{"compound": "α-Al2O3", "system": "F–La complex (F_O–La_Al), charge 0, spin 1/2, about C1 symmetry, nucleus: Al with 5 O at 1.81 to 2.03 Å, with the most spin", "method": "DD-PBE0 on HSE06 geometries", "remark": "this charge is never the stable one; the isotropic part lacks core polarization", "²⁷Al Fermi contact coupling A_iso [MHz]": 686, "²⁷Al dipolar hyperfine coupling b (A_∥ = a_iso + 2b) [MHz]": 31.6}